Simulation summary

second transition state in the aqueous cleavage of the Si-O bond of SiF3-OSi(OH)3 (a cluster model of SiO2) by HO2⁻ (keeping its O-O bond), 3 further explicit waters, etchant at 1 mol/L, associative path; at this point: H transfer by B3LYP-D4/C-PCM => Si-O distance (bond to the leaving group) 1.617 Å, magnitude of the imaginary frequency 305 cm-1
germanium [Fd$\bar{3}$m], ordered alloy with Sn on 1 of 2 Ge sites, neutral GeSn supercell, space group F$\bar{4}$3m, uniaxial tension along [111], all other stress components relaxed by r²SCAN => strain energy (at 1% tensile strain) 1.0 meV/atom, strain energy (at 2.5% tensile strain) 5.9 meV/atom, strain energy (at 5% tensile strain) 22.3 meV/atom, strain energy (at 7.5% tensile strain) 48.0 meV/atom, strain energy (at 10% tensile strain) 81.4 meV/atom, strain energy (at 12.5% tensile strain) 121.6 meV/atom
dissociation of adsorbed SiH$_3$CH$_2$CHCH$_2$ into adsorbed CH$_2$CHCH$_2$ and SiH$_3$ on the Si-terminated CoSi$_2$(111) surface by rev-vdW-DF2 (remark: this method missed its lab check) => activation barrier from the adsorbed reactant 1.18 eV, energy of the transition state relative to the gas-phase reactant 0.48 eV
amorphous SiO2 with 4.1 OH per nm², reaction SiMe3(NHSiMe3) → hmds* + H* (by N-H scission, opening one of the surface's Si-O bonds; SiMe3(NHSiMe3) = hexamethyldisilazane), 1.45 nm² cell by HSE06-D3(BJ)//r²SCAN+rVV10 (remark: r2SCAN+rVV10 missed its lab check on barriers; one patch of a glass that a learned potential made; the slab has a lower form) => transition-state energy (relative to the separated reactants) 0.03 eV
gas-phase dissociation SiH(OMe)2⁻ → SiH(OMe)⁻ + OCH3 by ωB97M-V//ωB97X-D3(BJ) (remark: not checked against measurements) => dissociation energy at 0 K 4.24 eV
HCOO* → CO$_2$* + H* on Mo(111) by harmonic transition-state theory on optB88-vdW//rev-vdW-DF2 (remark: the same calculation in rev-vdW-DF2 missed its lab check on barriers; the path may rise further; only an estimate, as no saddle converged) => log10 of the forward rate constant in s⁻¹ (200 °C) 8.4, log10 of the forward rate constant in s⁻¹ (300 °C) 9.1, log10 of the forward rate constant in s⁻¹ (400 °C) 9.5, log10 of the backward rate constant in s⁻¹ (300 °C, per site at unit coverages) 5.3
amorphous In-Zn-O with In:Zn = 1:1, O atom (neighbours Zn at 1.97 Å (which has 3 O), Zn at 2.03 Å (4 O), In at 2.13 Å (5 O), In at 2.22 Å (6 O); 2.93 Å from the defect) at an O vacancy (charge +1; the missing O was bonded to 1 In and 2 Zn; nearest metals Zn at 1.7 Å, Zn at 1.9 Å, In at 2.1 Å, Zn at 3.4 Å and Zn at 3.5 Å) by HSE06 on r²SCAN geometries (remark: not checked against measurements; a learned potential made the glass; this form is never the stable one in HSE06) => isotropic ¹⁷O hyperfine coupling -26.2 MHz, principal ¹⁷O hyperfine value (smallest in size) -18.3 MHz, principal ¹⁷O hyperfine value (middle in size) -18.5 MHz, principal ¹⁷O hyperfine value (largest in size) -41.9 MHz
anatase titanium(IV) oxide [I4$_1$/amd], $\mathrm{V_{O}}$–$\mathrm{V_{Ti}}$ complex, charge state -2 by r²SCAN (remark: such values missed their lab check; HSE06 may give another structure) => initial-state O 1s binding-energy shift from the perfect crystal (one atom 2.0 Å from the defect's centre) -0.44 eV, initial-state O 1s binding-energy shift from the perfect crystal (mean over 2 atoms 2.2 Å from the defect's centre) -0.49 eV, initial-state O 1s binding-energy shift from the perfect crystal (one atom 2.7 Å from the defect's centre) -0.73 eV, initial-state O 1s binding-energy shift from the perfect crystal (one atom 2.9 Å from the defect's centre) -0.45 eV, initial-state O 1s binding-energy shift from the perfect crystal (one atom 3.1 Å from the defect's centre) 0.14 eV, initial-state O 1s binding-energy shift from the perfect crystal (one atom 3.3 Å from the defect's centre) -0.03 eV
a-In–Ga–Zn–O with cation ratio In:Ga:Zn = 4:1:1, O atom (bonded to 2 In and 1 Ga; 3.51 Å from the defect) at interstitial H (charge -1; as a hydroxyl; nearest metals In at 2.4 Å, Zn at 2.5 Å, In at 2.5 Å, In at 2.8 Å and In at 2.9 Å) by HSE06 on r²SCAN geometries (remark: such values missed their lab check; a learned potential made the glass; metals trap two of the electrons, and in HSE06 such forms are almost never as stable as charge +1; includes a lasting rearrangement of the glass) => quadrupole coupling C_Q of ¹⁷O 5.92 MHz
bare W(110) versus amorphous Si3N4 with 4.3 NH2 and 4.3 NH per nm², initial uptake of (tert-butylimido)tris(dimethylamido)tantalum after the inhibitor (dimethylamino)trimethylsilane (100 Pa; a layer with a one-molecule gap in each cell wherever it stays), precursor at 10 Pa by transition-state theory on optB88-vdW//r²SCAN+rVV10 (no better than guessing on published processes) (remark: r2SCAN+rVV10 missed its lab check on sticking probabilities; first steps on ideal surfaces, not a film's selectivity; one patch of a glass that a learned potential made; the limits are for a further step that takes 1 s or no time; the slab has a lower form; this approach missed its lab check on selectivity; uptake on W(110) is rough) => lower limit of log10 of the uptake rate on W(110) over that on Si3N4 (150 °C) -1.4, lower limit of log10 of the uptake rate on W(110) over that on Si3N4 (250 °C) -4.7, lower limit of log10 of the uptake rate on W(110) over that on Si3N4 (350 °C) -6.4, upper limit of log10 of the uptake rate on W(110) over that on Si3N4 (150 °C) 0.0, upper limit of log10 of the uptake rate on W(110) over that on Si3N4 (250 °C) 0.8, upper limit of log10 of the uptake rate on W(110) over that on Si3N4 (350 °C) 1.3
SiO$_2$/Si$_{0.75}$Ge$_{0.25}$(110) strained to Si, Ge atom (bonded to 3 Si at 2.42 to 2.69 Å and 1 Ge at 2.48 Å; 2.0 Å from the defect's centre; 6.2 Å into the Si0.75Ge0.25 from the interface) at a Si vacancy (charge -1; spin moment 1 μB; 4.5 Å into the Si0.75Ge0.25 from the interface) in a stack by r²SCAN ΔSCF on HSE06 geometries (remark: atoms' shifts narrowly missed their lab check; one small model of the interface; the mean of any spin-split line) => core-level Ge 2p binding-energy shift (relative to the mean line inside the Si0.75Ge0.25 without the defect) -0.28 eV
bare (110) face of RuAl, surface Ru atom (bonded to 6 Al and 4 Ru, and to N of the adsorbate; 0.2 Å above the adsorbate-free surface's top heavy atom) beside intact adsorbed SiH3(NMe2), coverage = 1.00/nm2 by PBEsol ΔSCF on r²SCAN+rVV10 geometries (remark: its lab check passed, but had no case like this; its calibration, in a metal, may not carry over; at best metastable, as a reacted form is lower) => core-level Ru 3d5/2 binding energy (from the Fermi level, calibrated to one measured line) 278.90 eV